Calculations on BeHg3S4 in Amm2, orthorhombic with mBEEF yield a hole mass (harmonic mean over directions) of 0.256 m_e.

With DFT (PBEsol), we obtain for SrTe3 in P-421m, tetragonal an elastic constant C13 of 21.22 GPa, an elastic constant C33 of 69.47 GPa, an elastic constant C44 of 22.87 GPa, a Poisson's ratio (Hill average) of 0.253, a longitudinal speed of sound in a polycrystal of 3.219 km/s and a transverse speed of sound in a polycrystal of 1.851 km/s.

Calculations on a neutral Rb interstitial in Rb2UO4 in I4/mmm (35-atom cell, from the pure elements) with DFT (r2SCAN) (remark: doubtful: it includes the strain energy of another functional's geometry) yield a formation energy of 0.53 eV.

Calculations on the (100) surface of PdCuIn4 in I422 (6.6 Å film) with hybrid DFT (HSE06) (remark: doubtful) yield a work function of 4.12 eV.

With mBEEF, we obtain for a neutral V-on-Ga antisite in VMnGa in I4mm (27-atom cell, from the pure elements) (remark: doubtful: it includes the strain energy of another functional's geometry) a formation energy of -0.43 eV.

Calculations on the (10-10) surface of Pd2NiAu in R-3m (5.6 Å film) with HISS yield a net magnetic moment of 0.46 μB/atom.

Calculations on an In_Hg center in HgZnS2 in P-4m2, tetragonal (1 in every 8 substituted) with DFT (r2SCAN) (remark: doubtful) yield a substitution energy of -0.28 eV.

With hybrid DFT (HSE06), we obtain for a P_Se center in PtPdTe2Se2 in P21/c, monoclinic (1 in every 8 substituted) a calculated gap between filled and empty levels of 0.000 eV.

Calculations on the (0001) surface of Co in P6/mmm (8.8 Å film) with hybrid DFT (HSE06) (remark: doubtful: the run may have ended in a false, metastable or unconverged electronic or spin state) yield a work function of 5.04 eV. Measurements on Co (P63/mmc) find a work function of 5.2 eV (single crystal, (0001) face, angle-resolved photoemission).

With hybrid DFT (HSE06), we obtain for a neutral O_i center in Cd2InSbO6 in R3, rhombohedral (30-site supercell) a calculated widest gap near the Fermi level of 2.459 eV and a calculated gap between filled and empty levels of 2.459 eV.

With hybrid DFT (HSE06), we obtain for a neutral Cu_Ag center in AgCu6 in R-3, rhombohedral (28-atom cell, Cu-rich growth conditions) (remark: doubtful: it includes the strain energy of another functional's geometry) a formation energy of -0.03 eV.

Calculations on the (101) surface of Pd3Cu2 in P4/mmm (10.8 Å film) with HSEsol yield a work function of 4.90 eV.

Calculations on Zn substituting for Ga (site 3 of 3) in Ga5Al2As7 in Imm2 (1 in 10) with BEEF-vdW (remark: doubtful: it includes the strain energy of another functional's geometry) yield a substitution energy of 0.75 eV.

With mBEEF, we obtain for Ta2Pd4Ag2Hg in Cm, monoclinic (remark: doubtful: it includes the strain energy of another functional's geometry) an energy of mixing from Ta2Pd4Hg3 and Ta2Pd4Ag3 in the C2/m structure of -21.48 meV/atom.

Calculations on VCr in Imma, orthorhombic with vdW-DF-cx yield a calculated band gap of 0.00 eV.

With DFT (r2SCAN), we obtain for a Pb_Al center (site 1 of 3) in Mg5Al9 in R-3m, rhombohedral (1 in every 36 substituted) a density of states within about 0.4 eV of the Fermi level of 0.388 states/eV per atom.